H-passivated Si(001)-(2×1) with rebonded SB step edges, reaction AsH3(g) + H* → AsH2* + H2(g) (exchange with a surface group; the two bonds swap partners) at a surface Si atom that is rebonded to a step, periodic surface cell, 4.73 nm² / r²SCAN+rVV10 (remark: not checked against measurements; a lower path may exist) / activation barrier (from the adsorbed state): 2.10 eV / transition-state energy (relative to the separated reactants): 1.85 eV / reverse barrier (from the adsorbed products): 2.28 eV / overall barrier (largest rise from any state to a later one, desorption included): 2.10 eV
amorphous HfO2, reaction Hf-O + NH3 → Hf-NH2 + H-O of one molecule with one Hf-O bond, at one 1.92 Å bond picked for a low transition state and for a low product, with the attacked Hf bonded to 7 O, and the leaving O to 2 Hf at an angle of 113° to the bond / PBE0-D3(BJ) on r²SCAN+rVV10 geometries (remark: barely checked against measurements; a learned potential made the glass; other bonds change too; probably about 0.2 eV too low, to judge by coupled cluster on molecules; the search is unsure in glasses with a metal; the attacked bond doesn't fully break) / transition-state energy (relative to the free gas and the empty glass): 0.00 eV
Al-substituted perovskite CaTiO3 (1 Al_Ti + 1 H_i per 8 f.u.), most favorable arrangement found, cell and ions relaxed, space group P1, referred to pseudo-cubic axes a ≤ b ≤ c / DFT (LDA) (remark: the same calculation in r2SCAN+rVV10 missed its lab check; the cell is polar, so this may be a frozen ferroelectric's response) / soft-mode frequency along a: 136 cm-1 / soft-mode frequency along b: 97 cm-1 / soft-mode frequency along c: 97 cm-1 / soft-mode share of the ionic permittivity along a: 0.12 / soft-mode share of the ionic permittivity along b: 0.13 / soft-mode share of the ionic permittivity along c: 0.15
α-cristobalite SiO2 (101) with silanol number αOH = 4.9 nm⁻² (single silanols), N atom (in C12H31AlN3; bonded to H, 2 C and Al; donating an H bond to O) of reacted Al(NEt2)3 (turned into C12H31AlN3 (with H from the slab, on O)), adsorbate coverage of 0.61 per nm² / PBEsol ΔSCF on r²SCAN+rVV10 geometries (remark: its lab check passed, but had no case like this; other products may be lower) / core-level N 1s binding energy (from the vacuum level of the adsorbate-free surface, calibrated to one measured line): 405.97 eV
[Al(H2O)6]³⁺(aq) + NH2OH(aq) ⇌ [Al(NH2OH)(H2O)5]³⁺(aq) + H2O, ligand, in any protonation state: hydroxylamine / ωB97M-V/SMD//B3LYP-D4 with 12 explicit outer waters plus a DLPNO-CCSD(T) correction found without them (remark: the same calculation in ωB97M-V/SMD missed its lab check; the method's mean absolute error on like measurements is 2.3 log units) / log10 of the binding constant at 25 °C: 4.2
the gas-phase reaction WF6 + Si(NH2)(OSiH3)3 → W(NHSi(OSiH3)3)F5 + HF, second reactant: a molecular model of an amino group on oxide; surface modeled: silicon oxynitride / ωB97X-D3(BJ) / reaction entropy at 298 K and 1 bar: -33.2 J/(mol K) / zero-point contribution to the reaction enthalpy: -6.3 kJ/mol
Si0.5Ge0.5(100)(2×1) with one Cl per dimer atom, etch step (*Ge)2GeCl2 + HCl(g) → (*Ge)GeCl3 + *GeH (HCl breaking the Ge-Ge back bond; once the site has reacted with 1 Cl2), at a site where one Ge atom starts bonded to Cl at 2.14, Cl at 2.25, Ge at 2.43, Ge at 2.53 Å, 1.22 nm² cell / HSE06-D3(BJ)//r²SCAN+rVV10 (remark: r2SCAN+rVV10 missed its lab check on barriers; includes the strain of a crowded layer; one random arrangement of the alloy) / activation barrier (from the adsorbed state): 1.32 eV / transition-state energy (relative to the separated reactants): 1.03 eV / reverse barrier: 1.69 eV
GaAs (space group F-43m), ordered alloy with Sb on 1 of 4 As sites, neutral Ga4As3Sb cell of symmetry P-43m, in tension along [111], other stresses relaxed / DFT-r2SCAN / transverse strain (along [1-10], at 15% tensile strain): -1.4 % / transverse strain (along [1-10], at 16.2% tensile strain): -1.4 % / transverse strain (along [1-10], at 17.5% tensile strain): -1.3 %
SiH3Cl adsorbed on Si/Ti-terminated C54-TiSi2(131) (axes a < b < c) / detailed balance with unit sticking on rev-vdW-DF2 (remark: this method missed its lab check on binding energies; some starts fell apart, so it may be short-lived) / log10 of the desorption rate constant in s⁻¹ (200 °C): -0.1 / log10 of the desorption rate constant in s⁻¹ (300 °C): 2.8 / log10 of the desorption rate constant in s⁻¹ (400 °C): 4.7
bond-breaking step that turns adsorbed CoF2 into adsorbed CoF plus fluorine adatom on Co/Si-terminated CoSi(100) / rev-vdW-DF2 (remark: this method puts whole depositions too far uphill) / reaction energy (each species adsorbed separately): -0.51 eV
Pca2₁ Hf0.5Zr0.5O2 with Lu on 6.25% and Ta on 6.25% of the cation sites, zero external stress, single Hf14Zr14Lu2Ta2O64 SQS cell, concerted ferroelectric switching via tetragonal geometry / r²SCAN+rVV10 (remark: this method missed its lab check; real films switch at far lower fields) / intrinsic coercive field from the path's steepest slope (forward): 14.7 MV/cm / intrinsic coercive field from the path's steepest slope (backward): 13.4 MV/cm
oxygen vacancy (V_O) close to the interface between amorphous HfO2 and amorphous In3GaZn2O8, 5.1 Å into the amorphous HfO2 from interface 1, total charge +2, reaction: H in the O vacancy + H on a nearby anion → the vacancy + H2 / DFT-HSE06 (remark: one path at one site in one model; the reactants have a lower arrangement; not checked against measurements) / forward barrier: 0.56 eV / reaction energy (final less initial state): 0.02 eV